Calculated properties

According to r2SCAN meta-GGA, Cu₂HgO₄ (I4₁/amd) has a 1D u_rms(Cu) at 298 K of 0.104 Å, a 1D u_rms(Hg) at 298 K of 0.147 Å and a 1D u_rms(O) at 298 K of 0.113 Å.
At the HSE06 with spin–orbit coupling level, electrons as charge carriers in tetragonal KSbF₆ (P4₂/mcm) shows a thermoelectric power at 900 K and a carrier density of 1e+18 cm⁻³ of -616 μV K⁻¹, a thermoelectric power at 900 K and a carrier density of 1e+19 cm⁻³ of -419 μV K⁻¹, a thermoelectric power at 900 K and a carrier density of 1e+20 cm⁻³ of -227 μV K⁻¹ and a thermoelectric power at 900 K and a carrier density of 1e+21 cm⁻³ of -72 μV K⁻¹.
At the r2SCAN meta-GGA level, SrB₂Se₄ (Cc) shows an electron polaron coupling constant α of 3.15, an e⁻ polaron binding energy of 54 meV, an e⁻ polaron eff. mass of 2.2 m_e, a hole Fröhlich coupling constant of 3.72, an E_bind of the hole polaron of 64 meV and a m* (hole polaron) of 3.6 m_e.
At the r2SCAN meta-GGA level, BaSiO₃ (C2/c) shows a pressure coefficient of the highest-frequency mode of 7.3 cm-1/GPa, a γ_i of the highest-frequency mode of 0.44, a minimum of −∂ln ω_i/∂ln V over modes with ω_i ≥ 50 cm-1 of -0.05 and a bulk modulus of 67 GPa.
According to r2SCAN meta-GGA, Ca10O(PO4)6 (P-6) has a mean ε_∞ of 2.80.
According to r2SCAN meta-GGA, Ca2Ga2SiO6(OH)2 (I-42m) has an electron-phonon contribution to the band gap temperature coefficient at 300 K (fixed lattice) of -1.46 meV/K, a band gap ZPR at fixed lattice parameters of -857 meV and an electron-phonon renormalization of the band gap at 300 K (fixed lattice) of -1097 meV.
According to r2SCAN with spin–orbit coupling, holes in MgZn2TeO6 (C2/c) has a thermoelectric power at 900 K and a carrier density of 1e+18 cm⁻³ of 863 μV K⁻¹, a thermoelectric power at 900 K and a carrier density of 1e+19 cm⁻³ of 665 μV K⁻¹, a thermoelectric power at 900 K and a carrier density of 1e+20 cm⁻³ of 466 μV K⁻¹ and a thermoelectric power at 900 K and a carrier density of 1e+21 cm⁻³ of 268 μV K⁻¹.
At the HSE06 with spin–orbit coupling level, electrons in SrMg2As2 (P-3m1) shows a thermoelectric power at 900 K and a carrier density of 1e+18 cm⁻³ of -665 μV K⁻¹, a thermoelectric power at 900 K and a carrier density of 1e+19 cm⁻³ of -467 μV K⁻¹, a thermoelectric power at 900 K and a carrier density of 1e+20 cm⁻³ of -271 μV K⁻¹ and a thermoelectric power at 900 K and a carrier density of 1e+21 cm⁻³ of -98 μV K⁻¹.
At the r2SCAN meta-GGA level, rhombohedral ErOF (absolute temperature 300 K) shows a phonon frequency below which 50% of the heat is carried of 69 cm^-1 and a phonon frequency below which 90% of the heat is carried of 195 cm^-1.
At the r2SCAN meta-GGA level, CaHg2 (P6/mmm) shows a 1D u_rms(Ca) at 0 K of 0.059 Å and a 1D u_rms(Hg) at 0 K of 0.042 Å.
According to r2SCAN meta-GGA, Er2Sn2O7 (Fd-3m) has a highest infrared-active longitudinal optical mode frequency of 707 cm^-1.
According to r2SCAN meta-GGA, RbSb(SO4)F2 (Pna21) (remark: signs depend on the cell's orientation) has a Pockels tensor component r42 (electronic part) of 0.33 pm/V, a Pockels tensor component r33 (electronic part) of 0.25 pm/V, a Pockels tensor component r23 (electronic part) of 0.29 pm/V, a Pockels tensor component r51 (electronic part) of -0.07 pm/V and a Pockels tensor component r13 (electronic part) of -0.07 pm/V.
According to r2SCAN meta-GGA, (NH₄)₂NaGaF₆ (Fm-3m) has a hull distance of 0.0 meV per atom, an E_coh per atom of 3.71 eV/atom and a crystallographic density D_x of 2.66 g/cm³.
According to r2SCAN+rVV10, VO(PO4) (P4/n) (at 600 K) has a lattice thermal conductivity of 5.0 W m-1 K-1, an isotope-pure lattice thermal conductivity (LTC) of 5.0 W m-1 K-1, a κ_L at 100 nm grain size of 4.0 W m-1 K-1, a phonon thermal diffusivity of 1.5 mm²/s, a volumetric specific heat at constant volume of 3.25 MJ/(m³ K) and a specific-heat-weighted anharmonic phonon linewidth in percent of frequency of 3.0.
According to r2SCAN+U, Fe2SiO4 (R-3) has a shortest Si–O distance of 1.65 Å and a shortest Fe–O distance of 2.12 Å.
At the r2SCAN meta-GGA level, Pr₂O₂S (P-3m1) (absolute temperature 300 K) shows a median mean free path of heat-carrying phonons of 76 nm, a median group velocity v_g of the heat carriers of 2.8 km s⁻¹ and a median relaxation time τ of the heat carriers of 25 ps.